Simulation summary

| Crystal | Space group | Theory | V/N [Å3/atom] |
|---|---|---|---|
| CuAl2O3(OH) | #8 | r2SCAN+D4 | 9.0 |